Q: What does harmonic free energies on optB88-vdW//rev-vdW-DF2 give for Si-terminated CoSi2(111) with an adlayer of NH3 (1.12 nm² cell) (remark: not checked against measurements; rough, and ignores reactions)?
A: The equilibrium coverage at 200 °C and 10 Pa NH3 is 0.0 per nm², the equilibrium coverage at 300 °C and 10 Pa NH3 is 0.0 per nm² and the equilibrium coverage at 400 °C and 10 Pa NH3 is 0.0 per nm².

Task: estimate the harmonic free energies on r2SCAN+rVV10//rev-vdW-DF2 result for a layer of N adatoms on the Si-terminated HfSi(210) surface (b < c < a setting) (1.07 nm² cell) (remark: not checked against measurements; rough, and ignores reactions; a lower bound, as no denser layer was counted).
Answer: equilibrium coverage at 200 °C and 10 Pa N2 15.9 per nm², equilibrium coverage at 300 °C and 10 Pa N2 15.9 per nm² and equilibrium coverage at 400 °C and 10 Pa N2 15.9 per nm²